DFT results

At the LAK on r2SCAN geometries level, an O atom (bonded to 1 In and 2 Ga; 3.67 Å from the defect) at an O vacancy (charge 0; the missing O was bonded to 1 Ga and 2 Zn; nearest metals Ga at 1.5 Å, Zn at 1.7 Å, Zn at 1.9 Å, Ga at 2.7 Å and Ga at 2.7 Å) in amorphous InGaZnO4 (cooled at 270 K/ps) (remark: such values missed their lab check; a learned potential made the glass; includes a lasting rearrangement of the glass) shows a ¹⁷O quadrupole coupling constant (C_Q) of 5.43 MHz.